At the PBE0-D3(BJ)/SMD//B3LYP-D4 level, the oxidation of the Ge-H bond in the SiGe cluster model Ge(SiH$_3$)F$_2$-H by aqueous peracetic acid (stepwise oxidation mechanism, 3 additional explicit waters, etchant concentration 1 mol/L) (remark: this method missed its lab check) shows a Gibbs free energy of the reactant complex relative to the separated reactants at 25 °C of 24.6 kJ mol⁻¹, a Gibbs energy of the addition intermediate at 25 °C measured from the isolated reactants of 36.8 kJ mol⁻¹, a Gibbs free energy change from the separate reactants to transition state 2 (O–H bond formation, Ge–H and O–O bond rupture, H transfer) at 25 °C of 115.2 kJ mol⁻¹ and a ΔG of the product complex vs. separated reactants (25 °C) of -362.7 kJ mol⁻¹.

According to ωB97M-V/SMD//B3LYP-D4, the aqueous cleavage of the Si-N bond of Si(NH2)2(OH)-NHSiH3 (a cluster model of silicon nitride) by water (helped by NH4⁺) (3 additional explicit water molecules, 1 M etchant, associative mechanism) (remark: this method missed its lab check) has a Gibbs free energy of the reactant complex relative to the separated reactants at 25 °C of 24.4 kJ mol⁻¹, a relative Gibbs energy of TS1 (Si-O bond forming and H transfer, 25 °C, separated reactants taken as zero) of 43.6 kJ mol⁻¹, a ΔG of the first intermediate (adduct) vs. separated reactants at 25 °C of -3.4 kJ mol⁻¹, a Gibbs free energy change from the isolated reactants to the second transition state (hydrogen transfer) at 25 °C of 19.4 kJ mol⁻¹, a ΔG of the second intermediate vs. separated reactants (adduct, 25 °C) of -0.3 kJ mol⁻¹ and a free energy of adduct intermediate IM3 with respect to the isolated reactants at 25 °C of 8.7 kJ mol⁻¹.

At the r2SCAN-D4/SMD//B3LYP-D4 level, In–As bond cleavage in In(OH)$_2$(H$_2$O)-AsH$_2$ (a cluster model of InAs) by H$_2$SO$_4$ in aqueous solution (3 additional explicit water molecules, 1 M preassociated etchant, incoming ligand binds to the metal first) (remark: this method missed its lab check; includes the metal's uptake of water; the metal may hold too few waters) shows a Gibbs free energy of the reactant complex relative to the separated reactants at 25 °C of -89.0 kJ mol⁻¹, a Gibbs energy change at 25 °C from the separated reactants to the first intermediate (bond uncleaved, metal bearing a new group other than water) of -97.5 kJ mol⁻¹, a free energy at 25 °C of the second activated complex (2 hydrogen transfers) relative to the sum of the individual reactant free energies of -15.0 kJ mol⁻¹, a G(INT2) − G(separated reactants) at 25 °C (bond intact, new non-aqua ligand on the metal) of -56.5 kJ mol⁻¹, a ΔG(TS3, In–O formation) vs. separated reactants at 25 °C of -44.8 kJ mol⁻¹ and a Gibbs free energy at 25 °C of the 3rd intermediate (bond uncleaved, newly coordinated non-aqua ligand on the metal) minus that of the isolated reactants of -52.6 kJ mol⁻¹.

At the ωB97M-V/SMD//B3LYP-D4 level, the aqueous cleavage of the In-O bond of In(OH)2(H2O)-OGa(OH)2(H2O) (a cluster model of an oxide of In, Ga, Zn or Sn, such as IGZO or ITO) by HF (3 further explicit waters, etchant at 1 mol/L, a path on which the metal first binds the new group) (remark: this method missed its lab check; includes the metal's uptake of water; the metal may hold too few waters; forms with a further bridge, which can be much lower, were left out) shows a Gibbs free energy of the reactant complex relative to the separated reactants at 25 °C of -66.2 kJ mol⁻¹, a Gibbs free energy change from the isolated reactants to the first transition state, where the indium–fluorine bond forms and the indium–oxygen bond breaks, at 25 °C of -31.9 kJ mol⁻¹, a relative free energy of the pre-cleavage intermediate carrying a new non-aqua ligand on the metal (25 °C, sum of isolated reactants set to zero) of -76.3 kJ mol⁻¹, a ΔG(isolated reactants → transition state 2) for cleavage of the In–O bond at 25 °C of -34.3 kJ mol⁻¹ and a ΔG of the product complex vs. separated reactants (25 °C) of -55.3 kJ mol⁻¹.

According to PBE0-D3(BJ)/SMD//B3LYP-D4, H$_3$O⁺-assisted cleavage of the Ta–O bond by HF in water for the TaO(OH)$_2$-OTaO(OH)$_2$ cluster model of Ta$_2$O$_5$ (3 additional explicit water molecules, 1 M preassociated etchant, incoming ligand binds to the metal first) (remark: this method missed its lab check; includes the metal's uptake of water; the metal may hold too few waters; forms with a further bridge, which can be much lower, were left out) has a Gibbs free energy of the reactant complex relative to the separated reactants at 25 °C of -72.4 kJ mol⁻¹, a G(TS1) − G(separated reactants) for Ta–F formation at 25 °C of -53.4 kJ mol⁻¹, a Gibbs energy change at 25 °C from the separated reactants to the first intermediate (bond uncleaved, metal bearing a new group other than water) of -126.9 kJ mol⁻¹, a free energy at 25 °C of the second activated complex (2 hydrogen transfers) relative to the sum of the individual reactant free energies of -81.6 kJ mol⁻¹, a G(INT2) − G(separated reactants) at 25 °C (bond intact, new non-aqua ligand on the metal) of -95.4 kJ mol⁻¹ and a G(TS3, Ta-O breaking) − ΣG(isolated reactants) at 25 °C of -62.0 kJ mol⁻¹.

According to ωB97M-V/C-PCM//B3LYP-D4, Hf–O bond cleavage in Hf(OH)$_2$F-OHf(OH)$_3$ (a cluster model of HfO$_2$) by HCl in aqueous solution (3 additional explicit water molecules, 1 M preassociated etchant, incoming ligand binds to the metal first) (remark: this method missed its lab check; includes the metal's uptake of water; the metal may hold too few waters; forms with a further bridge, which can be much lower, were left out) has a Gibbs free energy of the reactant complex relative to the separated reactants at 25 °C of -157.6 kJ mol⁻¹, a G(TS1) − G(separated reactants) for Hf–Cl formation at 25 °C of -146.0 kJ mol⁻¹, a relative free energy of the pre-cleavage intermediate carrying a new non-aqua ligand on the metal (25 °C, sum of isolated reactants set to zero) of -213.4 kJ mol⁻¹, a ΔG(isolated reactants → transition state 2) for cleavage of the Hf–O bond at 25 °C of -144.1 kJ mol⁻¹ and a ΔG of the product complex vs. separated reactants (25 °C) of -156.3 kJ mol⁻¹.

At the ωB97M-V/C-PCM//B3LYP-D4 level, the splitting of Si(OH)$_3$-OSi(OH)$_3$ (model cluster for SiO$_2$) at its Si–O bond by the OH⁻ anion together with the N(CH$_3$)$_4$⁺ cation in aqueous medium (extra explicit H2O: 3, etchant: 1 mol/L, preassociated, mechanism: associative) (remark: this method missed its lab check) shows a Gibbs free energy of the reactant complex relative to the separated reactants at 25 °C of -46.9 kJ mol⁻¹, a G$_{rel}$ of the 1st TS (Si–O formation with 2-fold H transfer, 25 °C, separated reactants as reference) of 9.5 kJ mol⁻¹, a Gibbs energy of the addition intermediate at 25 °C measured from the isolated reactants of -25.0 kJ mol⁻¹, a ΔG(isolated reactants → transition state 2) for cleavage of the Si–O bond at 25 °C of 7.2 kJ mol⁻¹ and a ΔG of the product complex vs. separated reactants (25 °C) of -32.7 kJ mol⁻¹.

According to ωB97M-V/C-PCM//B3LYP-D4, the cleavage by aqueous HCl of the Sn–N bond in a Sn(OH)$_3$-NHSn(OH)$_3$ cluster modeling the oxidized surface of tin nitride (3 additional explicit water molecules, 1 M preassociated etchant, incoming ligand binds to the metal first) (remark: this method missed its lab check; includes the metal's uptake of water; the metal may hold too few waters; forms with a further bridge, which can be much lower, were left out) has a Gibbs free energy of the reactant complex relative to the separated reactants at 25 °C of -115.8 kJ mol⁻¹, a G(TS1) − G(separated reactants) for Sn–Cl formation at 25 °C of -105.3 kJ mol⁻¹, a relative free energy of the pre-cleavage intermediate carrying a new non-aqua ligand on the metal (25 °C, sum of isolated reactants set to zero) of -141.0 kJ mol⁻¹, a ΔG(isolated reactants → transition state 2) for cleavage of the Sn–N bond at 25 °C of -87.4 kJ mol⁻¹ and a ΔG of the product complex vs. separated reactants (25 °C) of -136.1 kJ mol⁻¹.

According to ωB97M-V/SMD//B3LYP-D4, H$_3$PO$_4$-mediated hydrolytic Si-O cleavage of SiF$_3$-OB(OH)$_2$ (a cluster representing borosilicate glass) in water (3 additional explicit water molecules, 1 M etchant, associative mechanism) (remark: this method missed its lab check) has a Gibbs free energy of the reactant complex relative to the separated reactants at 25 °C of 19.7 kJ mol⁻¹, a G(TS1) − G(separated reactants) for Si–O formation at 25 °C of 29.9 kJ mol⁻¹, a ΔG of the first intermediate (adduct) vs. separated reactants at 25 °C of 19.7 kJ mol⁻¹, a ΔG of the second intermediate vs. separated reactants (adduct, 25 °C) of 9.6 kJ mol⁻¹, a free energy of adduct intermediate IM3 with respect to the isolated reactants at 25 °C of 41.2 kJ mol⁻¹ and a free energy of the Si–O bond-breaking transition state TS4 relative to the isolated reactants at 25 °C of 43.1 kJ mol⁻¹.

At the r2SCAN-D4/SMD//B3LYP-D4 level, Ge cluster model GeH$_2$(GeH$_3$)-GeH$_3$ undergoing Ge-Ge oxidation by ClO⁻ in water (single-step oxidation in 1 M etchant, 3 extra water molecules treated explicitly) (remark: this method missed its lab check) shows a Gibbs free energy of the reactant complex relative to the separated reactants at 25 °C of 28.6 kJ mol⁻¹, a Gibbs energy of the transition state relative to the separated reactants (2 Ge-O bonds form, Ge-Ge breaks and O-Cl breaks, 25 °C) of 83.7 kJ/mol and a ΔG of the product complex vs. separated reactants (25 °C) of -296.4 kJ mol⁻¹.

According to ωB97M-V/SMD//B3LYP-D4, the Si–Si bond-breaking reaction of NH$_4$⁺/F⁻ with Si(OH)$_3$-SiH$_3$, a cluster model for silicon, in water (extra explicit H2O: 3, etchant: 1 mol/L, preassociated, mechanism: associative) (remark: this method missed its lab check) has a Gibbs free energy of the reactant complex relative to the separated reactants at 25 °C of 14.3 kJ mol⁻¹, a G(TS1) − G(separated reactants) for Si–F formation at 25 °C of 42.0 kJ mol⁻¹, a ΔG of the first intermediate (adduct) vs. separated reactants at 25 °C of 26.2 kJ mol⁻¹, a ΔG‡ of TS2 (Si–Si scission, 25 °C) measured from the separated reactants of 51.7 kJ mol⁻¹, a ΔG(separated reactants → Int2) at 25 °C, with the bond cleaved and a new substituent on the central atom of 26.2 kJ mol⁻¹ and a free energy of the third activated complex (H transfer) relative to the sum of the individual reactant free energies at 25 °C of 27.3 kJ mol⁻¹.

According to ωB97M-V/C-PCM//B3LYP-D4, the rupture of the Ge–H bond in Ge(GeH$_3$)(OH)$_2$-H (a cluster representing germanium) on reaction with HF$_2$⁻ in aqueous medium (3 additional explicit water molecules, 1 M etchant, associative mechanism) (remark: this method missed its lab check) has a Gibbs free energy of the reactant complex relative to the separated reactants at 25 °C of 17.8 kJ mol⁻¹, a G(TS1) − G(separated reactants) for Ge–F formation at 25 °C of 44.5 kJ mol⁻¹, a Gibbs energy of the addition intermediate at 25 °C measured from the isolated reactants of 36.5 kJ mol⁻¹, a Gibbs free energy of TS2 (Ge–H bond cleavage with H transfer) relative to the separated reactants at 25 °C of 110.8 kJ mol⁻¹ and a ΔG of the product complex vs. separated reactants (25 °C) of -9.9 kJ mol⁻¹.

At the PBE0-D3(BJ)/SMD//B3LYP-D4 level, H$_2$PO$_4$⁻-promoted hydrolytic scission of the Si–N bond of the Si3N4 model cluster Si(NH$_2$)$_2$(OH)-NHSiH$_3$ in water (3 additional explicit water molecules, 1 M etchant, associative mechanism) (remark: this method missed its lab check) shows a Gibbs free energy of the reactant complex relative to the separated reactants at 25 °C of -4.0 kJ mol⁻¹, a G(TS1) − G(separated reactants) for Si–O formation at 25 °C of 23.0 kJ mol⁻¹, a ΔG of the first intermediate (adduct) vs. separated reactants at 25 °C of -34.2 kJ mol⁻¹, a free energy at 25 °C of the second activated complex (2 hydrogen transfers) relative to the sum of the individual reactant free energies of -5.6 kJ mol⁻¹, a ΔG of the second intermediate vs. separated reactants (adduct, 25 °C) of -40.6 kJ mol⁻¹ and a ΔG(TS3, Si–O formation) vs. separated reactants at 25 °C of 2.5 kJ mol⁻¹.

According to r2SCAN-D4/SMD//B3LYP-D4, splitting of Si(OSiH$_3$)$_3$–CH$_3$ (a cluster mimicking low-k organosilica) at the Si–C bond by HF under aqueous conditions (direct reaction in 1 M etchant without forming an adduct, 3 extra explicit solvent waters) (remark: this method missed its lab check) has a Gibbs free energy of the reactant complex relative to the separated reactants at 25 °C of 33.8 kJ mol⁻¹, a Gibbs energy of the transition state relative to the separated reactants (Si-F forms, Si-C breaks and 4 H transfers, 25 °C) of 158.5 kJ/mol and a ΔG of the product complex vs. separated reactants (25 °C) of -67.7 kJ mol⁻¹.

According to ωB97M-V/C-PCM//B3LYP-D4, the Si-N bond-breaking step in wet etching of hydrogen-rich nitride or polysilazane by aqueous HF$_2$⁻ (cluster model SiH(NH$_2$)$_2$-NHSiH$_3$) (3 additional explicit water molecules, 1 M etchant, associative mechanism) (remark: this method missed its lab check) has a Gibbs free energy of the reactant complex relative to the separated reactants at 25 °C of 36.2 kJ mol⁻¹, a G(TS1) − G(separated reactants) for Si–F formation at 25 °C of 52.6 kJ mol⁻¹, a ΔG of the first intermediate (adduct) vs. separated reactants at 25 °C of -23.0 kJ mol⁻¹, a Gibbs free energy of TS2 (Si–F bond formation) relative to the separated reactants at 25 °C of 41.4 kJ mol⁻¹, a ΔG of the second intermediate vs. separated reactants (adduct, 25 °C) of 10.9 kJ mol⁻¹ and a free energy of the third activated complex (H transfer) relative to the sum of the individual reactant free energies at 25 °C of 34.5 kJ mol⁻¹.

According to PBE0-D3(BJ)/SMD//B3LYP-D4, the aqueous cleavage of the Si-Si bond of SiH2(OH)-SiH2PH2 (a cluster model of phosphorus-doped silicon) by HF2⁻ (3 additional explicit water molecules, 1 M etchant, associative mechanism) (remark: this method missed its lab check) has a Gibbs free energy of the reactant complex relative to the separated reactants at 25 °C of 20.1 kJ mol⁻¹, a G$_{rel}$ of the 1st TS (Si–F formation with 2-fold H transfer, 25 °C, separated reactants as reference) of 60.4 kJ mol⁻¹, a ΔG of the first intermediate (adduct) vs. separated reactants at 25 °C of 38.6 kJ mol⁻¹, a ΔG(separated reactants → TS2) at 25 °C (H transfer with Si–Si bond breaking) of 68.6 kJ mol⁻¹, a ΔG(separated reactants → Int2) at 25 °C, with the bond cleaved and a new substituent on the central atom of 53.7 kJ mol⁻¹ and a ΔG of the product complex vs. separated reactants (25 °C) of -76.6 kJ mol⁻¹.

According to LC-ωPBE-D3(BJ)/SMD//B3LYP-D4, the aqueous cleavage of the Si-O bond of SiH(OSiH3)2-OSiH3 (a cluster model of hydrogen silsesquioxane) by acid hydrolysis with H3O⁺ (3 further explicit waters, etchant at 1 mol/L, associative path) (remark: this method missed its lab check; probably too high, as the hydronium must stay beside the bond) has a Gibbs free energy of the reactant complex relative to the separated reactants at 25 °C of 49.3 kJ mol⁻¹, a relative Gibbs energy of TS1 (Si-O bond forming and H transfer, 25 °C, separated reactants taken as zero) of 89.2 kJ mol⁻¹, a ΔG of the first intermediate (adduct) vs. separated reactants at 25 °C of 76.7 kJ mol⁻¹, a ΔG of the second intermediate vs. separated reactants (adduct, 25 °C) of 78.4 kJ mol⁻¹, a ΔG$_{TS2}$ (Si-O breaking + H transfer, T = 25 °C, relative to the free reactants) of 86.4 kJ mol⁻¹ and a ΔG of the product complex vs. separated reactants (25 °C) of 57.3 kJ mol⁻¹.

According to r2SCAN-D4/SMD//B3LYP-D4, the aqueous cleavage of the In-O bond of In(OH)2(H2O)-OGa(OH)2(H2O) (a cluster model of an oxide of In, Ga, Zn or Sn, such as IGZO or ITO) by H3PO4 (microsolvated by 3 extra waters, 1 mol/L etchant, metal binds the entering ligand first) (remark: this method missed its lab check; includes the metal's uptake of water; the metal may hold too few waters; forms with a further bridge, which can be much lower, were left out) has a Gibbs free energy of the reactant complex relative to the separated reactants at 25 °C of -94.4 kJ mol⁻¹, a G(TS1) − G(separated reactants) for In–O formation at 25 °C of -59.6 kJ mol⁻¹, a Gibbs energy change at 25 °C from the separated reactants to the first intermediate (bond uncleaved, metal bearing a new group other than water) of -79.8 kJ mol⁻¹, a free energy at 25 °C of the second activated complex (2 hydrogen transfers) relative to the sum of the individual reactant free energies of -82.8 kJ mol⁻¹, a G(INT2) − G(separated reactants) at 25 °C (bond intact, new non-aqua ligand on the metal) of -103.9 kJ mol⁻¹ and a G(TS3, In-O breaking) − ΣG(isolated reactants) at 25 °C of -61.1 kJ mol⁻¹.

At the PBE0-D3(BJ)/SMD//B3LYP-D4 level, the aqueous cleavage of the Ge-H bond of GeH(GeH3)2-H (a cluster model of germanium) by F⁻ (3 further explicit waters, etchant at 1 mol/L, direct path with no adduct) (remark: this method missed its lab check) shows a Gibbs free energy of the reactant complex relative to the separated reactants at 25 °C of 32.7 kJ mol⁻¹, an activation free energy ΔG‡ for Ge–H scission with Ge–F bond formation and H transfer at 25 °C (referenced to infinitely separated reactants) of 166.8 kJ mol⁻¹ and a ΔG of the product complex vs. separated reactants (25 °C) of 68.3 kJ mol⁻¹.

At the r2SCAN-D4/SMD//B3LYP-D4 level, the Si(NH$_2$)$_3$-N(SiH$_3$)$_2$ + H$_3$O⁺ acid hydrolysis reaction in water (Si–N cleavage, silicon nitride cluster model) (3 additional explicit water molecules, 1 M etchant, associative mechanism) (remark: this method missed its lab check) shows a Gibbs free energy of the reactant complex relative to the separated reactants at 25 °C of -21.4 kJ mol⁻¹, a G(TS1) − G(separated reactants) for Si–O formation at 25 °C of -3.6 kJ mol⁻¹, a ΔG of the first intermediate (adduct) vs. separated reactants at 25 °C of -22.6 kJ mol⁻¹, a free energy at 25 °C of the second activated complex (3 hydrogen transfers) relative to the sum of the individual reactant free energies of -10.3 kJ mol⁻¹, a ΔG of the second intermediate vs. separated reactants (adduct, 25 °C) of -79.9 kJ mol⁻¹ and a ΔG of TS3 vs. separated reactants (Si-O bond forming, 2 H transfers, 25 °C) of -21.4 kJ mol⁻¹.

At the PBE0-D3(BJ)/SMD//B3LYP-D4 level, the aqueous cleavage of the Si-O bond of Si(OH)2F-OSi(OH)3 (a cluster model of SiO2) by acid hydrolysis with H3O⁺ (3 further explicit waters, etchant at 1 mol/L, associative path) (remark: this method missed its lab check; probably too high, as the hydronium must stay beside the bond) shows a Gibbs free energy of the reactant complex relative to the separated reactants at 25 °C of 15.8 kJ mol⁻¹, a G(TS1) − G(separated reactants) for Si–O formation at 25 °C of 63.4 kJ mol⁻¹, a ΔG of the first intermediate (adduct) vs. separated reactants at 25 °C of 55.2 kJ mol⁻¹, a ΔG of the second intermediate vs. separated reactants (adduct, 25 °C) of 73.1 kJ mol⁻¹, a free energy of adduct intermediate IM3 with respect to the isolated reactants at 25 °C of 75.6 kJ mol⁻¹ and a ΔG of the product complex vs. separated reactants (25 °C) of 44.0 kJ mol⁻¹.

According to PBE0-D3(BJ)/SMD//B3LYP-D4, the aqueous cleavage of the Si-O bond of Si(CH3)3-OSiH3 (a cluster model of a low-k organosilicate) by H3PO4 (3 further explicit waters, etchant at 1 mol/L, direct path with no adduct) (remark: this method missed its lab check) has a Gibbs free energy of the reactant complex relative to the separated reactants at 25 °C of 21.9 kJ mol⁻¹, a relative free energy of the TS (Si-O formation, Si-O cleavage and 3 H transfers, separated reactants = 0, 25 °C) of 105.0 kJ mol⁻¹ and a ΔG of the product complex vs. separated reactants (25 °C) of 5.7 kJ mol⁻¹.

According to ωB97M-V/SMD//B3LYP-D4, the hydrolysis of the Si–O bond of Si(OSiH$_3$)$_2$(CH$_3$)-OSiH$_3$ (a low-k organosilicate cluster model) in aqueous solution (in neat water with 3 additional explicit waters, associative route) (remark: this method missed its lab check) has a Gibbs free energy of the reactant complex relative to the separated reactants at 25 °C of 25.8 kJ mol⁻¹, a G$_{rel}$ of the 1st TS (Si–O formation with 2-fold H transfer, 25 °C, separated reactants as reference) of 113.4 kJ mol⁻¹, a ΔG of the first intermediate (adduct) vs. separated reactants at 25 °C of 106.8 kJ mol⁻¹, a ΔG of the second intermediate vs. separated reactants (adduct, 25 °C) of 98.1 kJ mol⁻¹, a G$_{rel}$ of TS3 (breaking Si···O bond, 3 H transfers, zero at separated reactants, 25 °C) of 109.8 kJ mol⁻¹ and a ΔG of the product complex vs. separated reactants (25 °C) of 30.2 kJ mol⁻¹.

At the ωB97M-V/C-PCM//B3LYP-D4 level, the aqueous cleavage of the Si-C bond of Si(OH)3-CH2NH2 (a cluster model of a low-k film, as made or after a plasma) by HF2⁻ (3 additional explicit water molecules, 1 M etchant, associative mechanism) (remark: this method missed its lab check) shows a Gibbs free energy of the reactant complex relative to the separated reactants at 25 °C of -13.4 kJ mol⁻¹, a G(TS1) − G(separated reactants) for Si–F formation at 25 °C of 14.1 kJ mol⁻¹, a Gibbs energy of the addition intermediate at 25 °C measured from the isolated reactants of 4.7 kJ mol⁻¹, a ΔG$_{TS2}$ relative to the free reactants (Si-C breaking with H transfer, T = 25 °C) of 86.0 kJ mol⁻¹ and a ΔG of the product complex vs. separated reactants (25 °C) of -111.7 kJ mol⁻¹.